Simulation summary

Q: What does r²SCAN on HSE06 geometries give for a complex of a substitutional Sb atom and a native Si interstitial (Sb_Si–Si_i) in diamond cubic Si (Fd-3m) (charge 0, spin 1/2, about Cs symmetry, nucleus: Si with 4 Si at 2.30 to 2.36 Å, 3.69 Å from the atom with the most spin, mean of 2 alike) (remark: the isotropic part lacks core polarization)?
A: The isotropic ²⁹Si hyperfine coupling a is -36.1 MHz and the axial ²⁹Si hyperfine coupling b (A∥ = a + 2b) is -1.99 MHz.